Simulation summary

We ran EAM (force field) on Pd2PtAg [P4/mmm] and found that its C44 is 63.30 GPa, its Hill-averaged Poisson ratio is 0.360, its isotropic aggregate V_P is 4.051 km/s, its transverse sound velocity v_t of the polycrystalline aggregate is 1.893 km/s and its Debye characteristic temperature from elastic data is 256.1 K.
When Y2NiP [Amm2] is calculated with SevenNet-0 (machine-learned potential), the bulk modulus is 82 GPa.
We ran N12 on FePdPt2 [P4/mmm] (+1.5% strain applied along the [110] axis) and found that its density of states N(E) averaged over approximately E_F ± 0.2 eV is 1.149 states/eV per atom, its mean Fermi speed is 2.688 10⁵ m/s, its maximum local spin moment is 3.036 μ_B, its elastic strain energy is 2.269 meV atom⁻¹ and its uniaxial stress (+ tensile, − compressive) is 3.324 GPa.
When Fe2CoGe [P4/mmm] is calculated with PBEsol, the density is 8.931 g/cm3, the nearest-neighbor distance averaged over all atoms is 2.460 Å, the avg. distance from Fe to its 12 NNs is 2.522 Å and the avg. distance from Co to its 12 NNs is 2.522 Å.
When Al4ZrTiO10 [Amm2] is calculated with BEEF-vdW, the enthalpy of formation is -3.11 eV atom⁻¹.
We ran HSE12 on Ga2BP3 [I-4m2] (lattice fixed to that of Al2BP3) and found that its calculated direct band gap is 1.789 eV.
When In3GaSe4I4 [P1] is calculated with HSE06+D3(BJ), the calculated electronic band gap is 2.07 eV.
We ran r²SCAN+rVV10 on MgCd4S5 [R3m] and found that its enthalpy of formation is -1.01 eV atom⁻¹.